Computed values

compound & space group & case & method & lattice constant a [Å] & lattice constant b [Å] & lattice constant c [Å] & mean distance from the doped site to its 3 nearest neighbours [Å] & change in volume per atom [%] \\
\hline
W$_{2}$S$_{3}$Se & Imm2 & Br substitutional on S (Br$_{\mathrm{S}}$) (site 3 of 3), 1 in every 12 substituted & r²SCAN+D3(BJ) & 3.195 & 25.53 & 5.539 & 2.639 & 1.107 \\